compound; space group; theory; result
La3AlO6; Cmc21; r2SCAN; "density 5.76 g/cm³; energy above competing phases 23 meV/atom; cohesive energy 6.87 eV/atom"
CsAlO2; Fd-3m; r2SCAN; net moment 0.00 μB per atom